Simulation summary

1. ordered W₀.₅Mo₀.₅ (C2/m), W-site vanadium (next to 4 Mo and 4 W), 1 in 12: DFT-PBEsol density of electronic states g(E) within roughly 0.4 eV on either side of the Fermi level 0.551 states/eV per atom
2. TiGeSi (F222), neutral vacant Ti site (next to 4 Ge and 6 Si), 36-atom cell: AM05 density of electronic states g(E) within roughly 0.4 eV on either side of the Fermi level 0.433 states/eV per atom
3. CoNi2PdSi8 (Pmm2): DFT-r2SCAN density of electronic states g(E) within roughly 0.4 eV on either side of the Fermi level 0.191 states/eV per atom, energy of mixing ΔE_mix (reference states: CoNi₃Si₈ and CoPd₃Si₈, both in space group Pmmm) 14.40 meV/atom
4. C54 titanium disilicide, Si-site Sb, under +2.4% of biaxial strain in the (001) plane, 4.17% Sb: DFT-r2SCAN density of electronic states g(E) within roughly 0.4 eV on either side of the Fermi level 0.324 states/eV per atom
5. cubic potassium hexabromoosmate(IV): DFT-PBEsol density of electronic states g(E) within roughly 0.4 eV on either side of the Fermi level 0.454 states/eV per atom, spin polarization near the Fermi level -63.31 %, maximum local spin moment 1.395 Bohr magnetons
6. O'3-sodium nickelate, neutral vacant O site, 36-atom cell: DFT-PBEsol density of electronic states g(E) within roughly 0.4 eV on either side of the Fermi level 0.309 states/eV per atom, spin polarization near the Fermi level 39.82 %, net spin magnetic moment per cell 8.286 Bohr magnetons, maximum local spin moment 0.945 Bohr magnetons
7. Co₃Ni₃P₄ (Pmm2): DFT-r2SCAN (remark: doubtful: the average over energy may be far from the value at the Fermi level itself, and can even change the other way) density of electronic states g(E) within roughly 0.4 eV on either side of the Fermi level 0.384 states/eV per atom
8. HfZrN2 (Pmma), W substituting for Hf, 12.5% W: DFT-PBEsol density of electronic states g(E) within roughly 0.4 eV on either side of the Fermi level 0.284 states/eV per atom
9. Y₆GaC₂Pb (P4/mmm): TPSS density of electronic states g(E) within roughly 0.4 eV on either side of the Fermi level 0.289 states/eV per atom
10. MoAl₅ (R3̄c), Mo-site Cr, 1 in 8: DFT-r2SCAN density of electronic states g(E) within roughly 0.4 eV on either side of the Fermi level 0.243 states/eV per atom
11. Zr10Al6O (P-31m), neutral Al vacancy, 34-atom cell: DFT-PBE density of electronic states g(E) within roughly 0.4 eV on either side of the Fermi level 0.871 states/eV per atom
12. tricobalt tetrasulfide (I4₁/amd), Co-site Ga (4-fold site), 1 in 12: DFT-PBEsol density of electronic states g(E) within roughly 0.4 eV on either side of the Fermi level 0.618 states/eV per atom, net spin magnetic moment per cell 0.013 Bohr magnetons, maximum local spin moment 0.007 Bohr magnetons
13. TiWN (Cm), Ti-site Zr (site 1 of 2), 16.7% Zr: DFT-PBEsol density of electronic states g(E) within roughly 0.4 eV on either side of the Fermi level 0.396 states/eV per atom
14. ordered Sn₀.₅Ge₀.₅ (F4̄3m), Sn-site Al, 25% Al: DFT (LDA) density of electronic states g(E) within roughly 0.4 eV on either side of the Fermi level 0.290 states/eV per atom
15. WMoCuAl₅ (P4/mmm): DFT-PBE density of electronic states g(E) within roughly 0.4 eV on either side of the Fermi level 0.183 states/eV per atom
16. SnPbSi₂CGe₃ (Pm): PBE+D3(BJ) density of electronic states g(E) within roughly 0.4 eV on either side of the Fermi level 0.151 states/eV per atom